Simulation summary

bare Mo(110) versus amorphous Si3N4 with 4.3 NH2 and 4.3 NH per nm², initial uptake of bis(ethylbenzene)molybdenum after the inhibitor (dimethylamino)trimethylsilane (100 Pa; a full layer wherever it stays), precursor at 10 Pa by transition-state theory on optB88-vdW//r²SCAN+rVV10 (no better than guessing on published processes) (remark: r2SCAN+rVV10 missed its lab check on sticking probabilities; first steps on ideal surfaces, not a film's selectivity; one patch of a glass that a learned potential made; the slab has a lower form; this approach missed its lab check on selectivity; uptake on Mo(110) is rough; uptake on Si3N4 is rough) => log10 of the uptake rate on Mo(110) over that on Si3N4 (150 °C) 4.8, log10 of the uptake rate on Mo(110) over that on Si3N4 (250 °C) 4.0, log10 of the uptake rate on Mo(110) over that on Si3N4 (350 °C) 3.5